First-principles data

| crystal | space group | method | small-sphere absorption in water over the 400–700 nm range [μm²/μm³] | small-sphere absorption in water over the 700–1350 nm range [μm²/μm³] |
|---|---|---|---|---|
| Sc3Au2Al4 | No. 12 | r2SCAN | 18 | 5.7 |
| Nb2PdAl3 | No. 194 | r2SCAN | 14 | 4.6 |
| YNi3Ga2 | No. 189 | r2SCAN | 20 | 6.2 |
| NbCoNi4 | F-43m | r2SCAN | 12 | 3.3 |
| Ba3SrAg4 | No. 25 | r2SCAN | 40 | 8.3 |
| Ca4Ag3Sn | No. 25 | r2SCAN | 37 | 6.5 |
| VRu6Ga5 | No. 71 | r2SCAN | 11 | 6.1 |
| NdNi2Ge2 | I4/mmm | r2SCAN | 18 | 9.8 |
| AgZn14Al | No. 38 | r2SCAN | 5.0 | 2.7 |
| Th6AsSe2S3 | No. 12 | r2SCAN | 38 | 4.1 |
| BaCa2Rh | Cmcm | r2SCAN | 26 | 7.5 |
| Zr3BN | No. 63 | r2SCAN | 16 | 6.6 |
| Ca2Pt3ZnAl4 | No. 115 | r2SCAN | 27 | 3.5 |
| NiCu5Ge2 | No. 55 | r2SCAN | 24 | 3.2 |
| Y2Pt3ZnGa4 | No. 115 | r2SCAN | 25 | 5.0 |
| Sr2Rh3CuGa4 | No. 115 | r2SCAN | 23 | 4.9 |
| Y3Rh3InSn2 | No. 38 | r2SCAN | 15 | 6.9 |
| Ba2Ir2Ga2B | No. 12 | r2SCAN | 17 | 8.0 |
| MnNi9Zn2 | No. 123 | r2SCAN | 16 | 4.2 |
| Sc3Co2Si4 | No. 12 | r2SCAN | 15 | 5.9 |
| Ba2LaAu | No. 99 | r2SCAN | 38 | 6.8 |
| La2Pt4AgSn3 | P-4m2 | r2SCAN | 20 | 7.5 |
| Fe2CoSi | Immm | r2SCAN | 16 | 6.4 |
| YPd2Sn2 | No. 129 | r2SCAN | 23 | 6.2 |